First-principles data

r2SCAN run on AgHfO(PO4) (C2/c) finished: occupation n_4d per Ag atom = 9.9, centroid of the occupied Ag 4d PDOS (E_VBM = 0) = -1.32 eV, occupation n_5d per Hf atom = 1.7, centroid of the occupied Hf 5d PDOS (E_VBM = 0) = -4.44 eV, occupation n_3p per P atom = 1.0, centroid of the occupied P 3p PDOS (E_VBM = 0) = -6.42 eV